Calculated properties

NiAu2As2 (space group No. 10) | r²SCAN+rVV10 | average volume per atom 17 A^3/atom
SnGe2Sb (space group No. 164) | r²SCAN+rVV10 | mass density 6.21 g/cm^3 | energy above the lowest-energy combination of other phases 37 meV/atom | atomisation energy per atom 3.57 eV/atom | DOS at the Fermi level 0.20 per eV per atom
Gd3TiO6 (space group No. 148) | r²SCAN+U | net magnetization 0.0 μB/atom
Rh2FeIn (space group Fm-3m) | r2SCAN | average volume per atom 15 A^3/atom
FeCo2Ga4 (space group No. 65) | r2SCAN | B0 122 GPa
Chinese purple (BaCuSi2O6) (space group No. 142) | r2SCAN | calculated band gap 2.0 eV
Ca5GeP2 (space group Pbcm) | r2SCAN | net magnetization 0.0 μB/atom
CdFeO3 (space group No. 62) | r2SCAN | calculated band gap 0.0 eV
MgTcO3 (space group No. 161) | HSE06 | calculated band gap 2.8 eV
Ba10(PO4)6S (space group P-3) | r2SCAN | net magnetization 0.0 μB/atom
Nb2VN3 (space group No. 194) | r2SCAN | mass density 7.54 g/cm^3 | energy above the lowest-energy combination of other phases 42 meV/atom | atomisation energy per atom 6.62 eV/atom | DOS at the Fermi level 0.32 per eV per atom
CrVO3 (space group R3c) | r²SCAN+U | mass density 5.05 g/cm^3 | energy above the lowest-energy combination of other phases 8 meV/atom
Mg2Ga2O5 (space group No. 55) | r2SCAN | mass density 5.21 g/cm^3 | energy above the lowest-energy combination of other phases 85 meV/atom | atomisation energy per atom 5.03 eV/atom
Ca5P3 (space group No. 62) | HSE06 | calculated band gap 0.9 eV
ScGeIF5 (space group No. 8), start: HSE06 | GW (G0W0@HSE06) | calculated band gap 5.0 eV
BaLa2SnTe2 (space group No. 59) | r2SCAN | formation energy per atom -1.6 eV/atom